Sb2Se3 (R-3m); HSE06 with spin-orbit coupling; SOC-included electronic gap at the HSE06 level 0.15 eV; E_inv (HSE06, negative for inverted bands) -0.15 eV
rhombohedral Bi2Te3 (R-3m); HSE06 with spin-orbit coupling; SOC-included electronic gap at the HSE06 level 0.15 eV; E_inv (HSE06, negative for inverted bands) -0.56 eV
Bi4As2Se3 (P-3m1, no. 164); HSE06 with spin-orbit coupling; SOC-included electronic gap at the HSE06 level 0.04 eV; E_inv (HSE06, negative for inverted bands) 0.16 eV
AgCuInGaTe4 (I-4, no. 82); HSE06 with spin-orbit coupling; SOC-included electronic gap at the HSE06 level 0.87 eV; E_inv (HSE06, negative for inverted bands) 0.87 eV
KBi2CuS4 (Cmc21, no. 36); HSE06 with spin-orbit coupling; SOC-included electronic gap at the HSE06 level 0.77 eV
Pb3GeTe4 (Pm-3m, no. 221); HSE06 with spin-orbit coupling; SOC-included electronic gap at the HSE06 level 0.05 eV; E_inv (HSE06, negative for inverted bands) 0.05 eV
BiScTe3 (R3m, no. 160); HSE06 with spin-orbit coupling; SOC-included electronic gap at the HSE06 level 0.02 eV
RbCuZrTe3 (Cmcm, no. 63); HSE06 with spin-orbit coupling; SOC-included electronic gap at the HSE06 level 0.00 eV; E_inv (HSE06, negative for inverted bands) -0.02 eV